formula	method	remark	Seebeck coefficient (300 K) [μV/K]
a-N13Ta61Zr26	DFT-r2SCAN	a learned potential made the glass; some cells are partly ordered; not converged	2.5
Ca70Mg5P5Zr20 metallic glass	DFT-r2SCAN	a learned potential made the glass; the alloy has partly unmixed; not converged	3.5
Mo60Ti16Y24 metallic glass	DFT-r2SCAN	a learned potential made the glass; not converged	2.3
B36Ni64 metallic glass	DFT-r2SCAN	a learned potential made the glass; not converged	3.5
a-N39Si5W56	DFT-r2SCAN	a learned potential made the glass; not converged	-1.6
Mo65Ni35 metallic glass	DFT-r2SCAN	a learned potential made the glass; not converged	1.1
a-B26N6Nb6Ta62	DFT-r2SCAN	a learned potential made the glass; not converged	0.9
a-P24Si21W55	DFT-r2SCAN	a learned potential made the glass; not converged	4.1
W62Zn38 metallic glass	DFT-r2SCAN	a learned potential made the glass; some cells are partly ordered; not converged	-1.9
amorphous Ni61Pt22B17	DFT-r2SCAN	a learned potential made the glass; not converged	1.0
a-N18Si5W77	DFT-r2SCAN	a learned potential made the glass; some cells are partly ordered; not converged	-3.2
amorphous Mo64Nb36	DFT-r2SCAN	a learned potential made the glass; not converged	0.9
Ca0.7La0.3 metallic glass	DFT-r2SCAN	a learned potential made the glass; some cells are partly ordered; not converged	1.4
a-B40Mo31Ti10W19	DFT-r2SCAN	a learned potential made the glass; not converged	1.3
Al10Cu17.9Ni14.6Ti5Zr52.5 metallic glass	DFT-r2SCAN	a learned potential made the glass; not converged	2.8
Ni68Si27Ta5 metallic glass	DFT-r2SCAN	a learned potential made the glass; not converged	3.6